According to r²SCAN+rVV10, a N substitutional on O (NO) (next to 2 Sb and 1 Sc) in ScSbO4 (space group C2/c) (on 1 of 16 sublattice sites) has a total spin moment per cell of 1 μ_B and a max. atomic spin moment ms of 0.700 μ_B. At the HISS level, the (100) facet of Cu2ZrS3 (space group C2/m) (film thickness 9.1 Å) shows a computed energy band gap of 2.34 eV.